The neutral Li_i defect in trigonal AlGaNAs (P3m1) (32-atom cell, chemical potentials of the pure elements) was studied in PET-OMat-S (machine-learned potential), where its formation enthalpy equals -0.24 eV.
The (10-10) surface plane of hcp Al (P63/mmc) (slab thickness = 7.4 Å) was studied in r²SCAN (remark: doubtful: it includes the strain energy of another functional's geometry), where its surface energy per unit area equals 0.88 J/m^2. In experiments on Al (fcc, Fm-3m), the mean surface energy is 1.14 J/m².